DFT results

Mo (molybdenum) in Im-3m, no. 229, Cu_Mo-B_i pair, supercell with 108 lattice sites
functional: r²SCAN
remark: not checked against measurements; the interaction reaches far, so further shells and periodic images may matter
binding energy of the lowest-energy configuration found (positive = attractive): 1.052 eV